Simulation summary

## monoclinic Ba$_{3}$Al$_{2}$TiO$_{8}$ [Cm], (001) biaxial strain, ε = +1%
PBEsol results
maximum first-shell O–neighbour separation r$_{max}$: 2.059 Å
out-of-plane strain normal to (001): -1.050 %

## orthorhombic Nb$_{3}$WO$_{8}$ [Cmmm], (100) biaxial strain, ε = +0.75%
r²SCAN results
maximum first-shell O–neighbour separation r$_{max}$: 2.112 Å
out-of-plane strain normal to (100): -0.269 %

## orthorhombic TiVO$_{4}$ [Cmmm]
PBE results
maximum first-shell O–neighbour separation r$_{max}$: 2.021 Å

## TaNO [C2/m], +0.8% uniaxial strain along [100]
PBEsol results
maximum first-shell O–neighbour separation r$_{max}$: 1.975 Å
average transverse strain: -0.240 %

## monoclinic LaScTiBiO$_{6}$ [Pm], at 4 GPa
PBEsol results
maximum first-shell O–neighbour separation r$_{max}$: 2.201 Å
ΔV/V$_{0}$: -3.414 %

## monoclinic cesium hydrogen sulfate, (100) biaxial strain, ε = -0.5%
PBE results
maximum first-shell O–neighbour separation r$_{max}$: 1.549 Å
out-of-plane strain normal to (100): 0.481 %

## monoclinic ordered Sn$_{0.5}$Ge$_{0.5}$O$_{2}$ [P2/c], (100) biaxial strain, ε = -1.2%
r²SCAN results
maximum first-shell O–neighbour separation r$_{max}$: 2.125 Å
out-of-plane strain normal to (100): 1.182 %

## monoclinic Na$_{6}$BiSbO$_{8}$ [P2], (100) biaxial strain, ε = -4.5%
PBEsol results
maximum first-shell O–neighbour separation r$_{max}$: 2.406 Å
out-of-plane strain normal to (100): 2.342 %